| Formula | Symmetry | Theory | Electron DOS mass mde [m_e] | Nc at room temperature [per cm³] | E_CB2 − E_CB1 [eV] | Hole effective mass mh* [m_e] | Hole DOS effective mass [m_e] | NV (300 K) [per cm³] |
|---|---|---|---|---|---|---|---|---|
| Cs3Mg2Cl7 | I4/mmm | r2SCAN+rVV10 | 0.45 | 7.7e+18 | 0.64 | 5.3 | 15 | 1.4e+21 |
| C7H7ClCuNO2 | P2_1/c, no. 14 | r2SCAN+rVV10 | 8.6 | 6.4e+20 | 0.00 | 45 | 15 | 1.4e+21 |